formula  symmetry  system  theory  remark  result
the reaction Ti(HI)NI* → TiNI* + HI* on N/Ti-terminated TiN(100)  -  -  r²SCAN+rVV10//rev-vdW-DF2  the same calculation in rev-vdW-DF2 missed its lab check  transition-state energy relative to the adsorbed reactant 0.36 eV
ferroelectric t-PbTiO3(001) (P4mm) between (001)-oriented platinum plates with no voltage across them  -  25 cation planes thick, ending in TiO2, fcc Pt strained to fit the film, abrupt single-domain model, planes counted from the interface that the polarization points away from  r²SCAN+rVV10  not checked against measurements  electronic density of states D(E_F) in cation layer 19 4.2e-05 per eV per cation; electronic density of states D(E_F) in cation layer 20 1.3e-05 per eV per cation; electronic density of states D(E_F) in cation layer 21 0.00084 per eV per cation; electronic density of states D(E_F) in cation layer 22 0.00073 per eV per cation; electronic density of states D(E_F) in cation layer 23 0.024 per eV per cation; electronic density of states D(E_F) in cation layer 24 0.044 per eV per cation
polar Pca2₁ phase of ZrO2 with 6.25 cat.% La and compensating vacancies on 1.56% of O sites, the La filling adjacent cation planes perpendicular to b in turn  -  stress-free, Zr30La2O63 cell  r2SCAN  not checked against measurements  bulk modulus K (VRH) 189 GPa; G_H 95 GPa
polar orthorhombic HfO2 containing Sn on 3.12% of cation sites and uncompensated V_O on 3.12% of O sites  -  stress-free, one quasi-random Hf31SnO62 cell, uniform polarization reversal through the tetragonal structure  r²SCAN+rVV10  -  average anion displacement relative to the cations 0.510 Å; anion effective charge Z_eff averaged over its displacement -2.10 e
bixbyite yttrium sesquioxide  -  Ru(i)  DD-RSH-CAM  a lower state may be missing; a further charge may be stable; this method missed its lab check  lower limit of the stable charge states -2 e
ordered Hf0.5Zr0.5O2  Pc, monoclinic  N(i), polar orthorhombic phase, Hf and Zr in alternate (001) planes, charge +3  r2SCAN  -  average net Bader charge of 3 oxygen atoms at a distance of 1.4 Å from the defect centre -0.86 e; Hf Bader charge (one atom, 2.3 Å from the defect center) 2.64 e; Hf Bader charge (one atom, 2.4 Å from the defect center) 2.60 e; average net Bader charge of 2 oxygen atoms at a distance of 2.5 Å from the defect centre -1.33 e; O Bader charge (one atom, 2.9 Å from the defect center) -1.31 e; Zr Bader charge (one atom, 2.9 Å from the defect center) 2.68 e
Si3Ge:As (P-4m2, [As] = 1.9×10²⁰ cm⁻³, 1.56% of Ge sites)  -  ordered alloy, periodic array of neutral dopants, at the undoped r2SCAN lattice, no spin-orbit coupling  r2SCAN  not checked against measurements; the sampled k-points may miss some valleys  electron Fermi energy (E_F − E_c) with the donors replaced by host atoms and their electrons compensated by jellium 0.225 eV
Ge-Ge bond-breaking step in germanium etching by aqueous F⁻ (cluster model GeH2(OH)-GeH3)  -  3 further explicit waters, etchant at 1 mol/L, associative path  PBE0-D3(BJ)/SMD//B3LYP-D4  this method missed its lab check; ωB97M-V's barriers for Ge and SiGe are far above those from measured etch rates  Δ‡G at 25 °C (greatest increase from the reactants or any preceding local minimum) 127.7 kJ mol⁻¹; base-10 logarithm of the per-bond Eyring rate in s⁻¹ at 25 °C and an etchant concentration of 1 mol L⁻¹ -9.6
Co5 cluster adsorbed on the clean (-111) surface of monoclinic HfO2  -  lowest form found, unreacted with the surface  r²SCAN+rVV10  this method missed its lab check; the reference is hcp Co, though this method puts fcc lower  formation energy per atom relative to the bulk metal 1.71 eV
the reaction MoBr4* → MoBr3* + Br* on Mo(110) precovered with 5.3 Br per nm²  -  1.12 nm² cell  RPBE//rev-vdW-DF2  the layer rearranges into a higher form than its reference, and a lower one may exist; the barrier may be too high, as the path starts above the reactants' lowest state; no saddle, and the path may rise further  energy at the proposed path's maximum minus that of the non-interacting adsorbed products 1.37 eV
two-atom system of uncharged H and He in free space  -  lowest electronic state found, relative to the separate atoms  scalar-relativistic ωB97M-V  not checked against measurements  interatomic potential at 0.4 Å 14.42 eV; interatomic potential at 0.45 Å 11.25 eV; interatomic potential at 0.5 Å 9.027 eV; interatomic potential at 0.6 Å 6.203 eV; interatomic potential at 0.7 Å 4.522 eV; interatomic potential at 0.8 Å 3.396 eV
Mg-Hf co-doped wurtzite AlN with 25% Mg and 25% Hf on the cation sites  -  stress-free, one quasi-random Al24Mg12Hf12N48 cell  HSE06  the same calculation in r2SCAN+rVV10 missed its lab check  electromechanical coupling factor kt² 35.3 %
I in place of one Si atom 4.2 Å below the Si-terminated TaSi2(10-12) surface  -  -  r²SCAN+rVV10 on rescaled rev-vdW-DF2 geometries  the same calculation in rev-vdW-DF2 missed its lab check on pure metals  substitution energy ΔE_sub (I source: HI gas minus 0.5 H2, Si sink: solid Si) 3.99 eV
two-atom system of uncharged Os and Bi in free space  -  lowest electronic state found, relative to the separate atoms  scalar-relativistic r²SCAN  not checked against measurements; lacks spin-orbit coupling, which matters here  interatomic potential at 2 Å 1.277 eV; interatomic potential at 2.2 Å -1.624 eV; interatomic potential at 2.4 Å -2.379 eV
Ta(NMe2)5 adsorbed on a free monolayer of WSe2  -  coverage 0.66 per nm², intact  r²SCAN+rVV10  -  net Bader charge of the adsorbate -0.01 e; vacuum level shift upon adsorption -0.36 eV
reconstructed bare β-Si3N4(0001) after substitution of F for N (5.3 N sites per nm², 3 F per site)  -  reaction N(surface) + 3 HF(g) → 3 F(surface) + NH3(g), 1.50 nm² cell  rev-vdW-DF2//r²SCAN+rVV10  not checked against measurements; a rebuilt layer, which a real surface needn't reach; its edge-sharing tetrahedra may be unusually reactive  avg. reaction energy, zero to current coverage -5.23 eV; average reaction energy from 4.0 per nm² to this coverage -2.74 eV
breithauptite (nickel monoantimonide)  -  -  r²SCAN + Boltzmann transport  this method missed its lab check  electrical resistivity due to phonon scattering at 373 K, current along a 9.84 uOhm cm; phonon-limited electrical resistivity along c at 373 K 12.7 uOhm cm; average electrical resistivity over crystal directions at 373 K, phonon scattering only 10.6 uOhm cm
amorphous Ga2O3  -  Ga atom (neighbours O at 1.88, 1.91, 1.94, 1.95 and 1.96 Å; nearest metal Ga at 2.83 Å; 2.47 Å from the defect) at interstitial H (charge +1; as a hydroxyl; nearest metals Ga at 2.4 Å, Ga at 2.5 Å, Ga at 3.0 Å, Ga at 3.3 Å and Ga at 3.4 Å)  r2SCAN  such values missed their lab check; a learned potential made the glass  ⁷¹Ga quadrupolar coupling constant C_Q 16.7 MHz; η (EFG) 0.51
gas-phase dissociative ionization e⁻ + MgHEt → MgEt + H⁺ + 2 e⁻  -  -  ωB97M-V//ωB97X-D3(BJ)  not checked against measurements  minimum energy thermochemically required for the reaction at 0 K 16.46 eV
SiO2(101) (α-cristobalite, single SiOH: 4.9 nm⁻²)  -  Al atom (in C4H9AlO; bonded to O and C, and to 2 O of the surface) of the adsorbed product of the step O-AlMe(OiPr)* + H → O-Al(OiPr)(CH2)* + H2 (earlier: AlMe2(OiPr) monomer binds at O-H and loses Me as CH4), coverage 0.61 per nm²  PBEsol ΔSCF on r²SCAN+rVV10 geometries  its lab check passed, but had no case like this; its calibration, in a metal, may not carry over; the product may have lower forms  E_B(Al 2p3/2) (adsorbate-free surface E_vac = 0, calibrated to one experimental line) 79.43 eV
gas-phase reaction ZnHMe → ZnH + Me  -  -  CCSD(T)//PBE0-D3(BJ)  the same calculation in ωB97M-V missed its lab check  reaction enthalpy for bond cleavage at 298 K 322.1 kJ mol⁻¹
aqueous half-reaction [Co(H2O)6]³⁺ + e⁻ ⇌ [Co(H2O)6]²⁺  -  -  ωB97M-V/C-PCM//B3LYP-D4 with no outer waters and a literature proton hydration energy  the same calculation in ωB97M-V/SMD missed its lab check  standard reduction potential vs. SHE 3.65 V
amorphous Ga-Zn mixed oxide with a molar Ga-to-Zn ratio of 5:1  -  O vacancy (charge +1; the missing O was bonded to 3 Ga and 1 Zn; nearest metals Ga at 1.7 Å, Ga at 2.1 Å, Ga at 2.1 Å, Zn at 2.7 Å and Ga at 3.5 Å)  HSE06 on r²SCAN geometries  not checked against measurements; a learned potential made the glass; this form is never the stable one in HSE06  overall ESR hyperfine broadening from In, Ga and H nuclei (standard deviation σ) 64.5 mT; rms EPR linewidth ΔB_rms (whole pattern, In, Ga and H hyperfine structure, top-contributing nucleus left out) 9.3 mT; unpaired-spin participation ratio relative to the cell size (about 170 atoms) 0.040
the gas-phase ion-pair formation e⁻ + HfCpH → HfCp⁺ + H⁻ + e⁻  -  -  ωB97M-V//ωB97X-D3(BJ)  not checked against measurements; a ground state's spin is unsure; spin-contaminated; a structure keeps a stray imaginary mode  minimum energy thermochemically required for the reaction at 0 K 8.31 eV
amorphous Al2O3 with 7.2 OH groups/nm²  -  C atom (bonded to 2 H, N and C) of intact adsorbed HNEtMe, coverage 0.90 per nm²  r²SCAN on r²SCAN+rVV10 geometries  one small patch, and a learned potential made the glass; the surface is metastable, as it has a lower form  initial-state Bader charge of C (no core hole) 0.34 e; Bader charge on C in the core-hole state, including the charge of the hole -0.78 e; adsorbate Bader electron gain in the core-hole state (overstates charge transfer) 0.09
gas-phase dissociative ionization e⁻ + GaHEt2 → GaEt2 + H⁺ + 2 e⁻  -  -  ωB97M-V//ωB97X-D3(BJ)  not checked against measurements  minimum energy thermochemically required for the reaction at 0 K 16.85 eV
clean Al(111) surface with adsorbed methanol  -  coverage 0.91 per nm², intact  RPBE  -  shortest bond length between an O atom of the adsorbate and an Al atom of the surface 2.20 Å
the aqueous conversion of [Ga(C5H7O2)(OH)(H2O)3]⁺ (octahedral, singlet, ligand bound by 2 carbonyl O) to [Ga(C5H7O2)(OH)(H2O)2]⁺ (trigonal bipyramidal, singlet, ligand bound by 2 carbonyl O)  -  balanced by liquid water; ligand, in any protonation state: acetylacetonate  PBE0-D3(BJ)/SMD//B3LYP-D4 with no outer waters  not checked against measurements  standard Gibbs free energy change at 25 °C 7.8 kJ mol⁻¹
the reaction NH3* + Cl* → NH2* + HCl* on Rh(111) precovered with 4.0 Cl per nm²  -  1.01 nm² cell  optB88-vdW//rev-vdW-DF2  the same calculation in rev-vdW-DF2 missed its lab check on clean surfaces' barriers; an adsorbed state may be short-lived; only an estimate, as no saddle converged  reverse barrier referenced to the products adsorbed separately 0.23 eV
cobalt at the coincidence-lattice interface of copper (111) with the oxygen-terminated (0001) face of α-quartz SiO2  -  one solute atom per 0.66 nm², matched at 4:1 surface cells, rotated by 0°, SiO2 strained by 2.8% and 2.8%  RPBE  not checked against measurements; an idealized interface, with no sites tried inside the SiO2  solute binding energy at the most stable site relative to a substitutional site in bulk Cu, negative if bound -0.22 eV
gaseous GeH2(NCMe)  -  NCMe: acetonitrile  PBE0-D3(BJ)  -  μ 6.94 D; HOMO level -5.52 eV; calculated HOMO/LUMO gap, ΔE_H-L 4.79 eV; zero-point energy (ZPE) 157.9 kJ mol⁻¹; standard entropy S° at 298 K 349 J/(mol K); wavenumber of the strongest IR-active mode in the harmonic approximation 1897 1/cm
dissociation step *CCN → *CN + *C on the Al-terminated (110) facet of Al3Ti  -  -  optB88-vdW//rev-vdW-DF2  the same calculation in rev-vdW-DF2 missed its lab check; a much lower path may exist  transition-state energy relative to the adsorbed reactant 1.93 eV